Simulation summary

initially bare GaAs(110), after adsorbing 17.7 H per nm², 1.35 nm² cell by r2SCAN+rVV10 (remark: a rebuilt layer, which a real surface needn't reach; from a provisional projection) -> initial-state average ICOHP of the back bonds to As left unbroken, for surface Ga that gains 1 added H neighbors -5.17 eV, final-state average ICOHP of the unbroken back bonds to As of surface Ga atoms having 1 added H neighbours -4.87 eV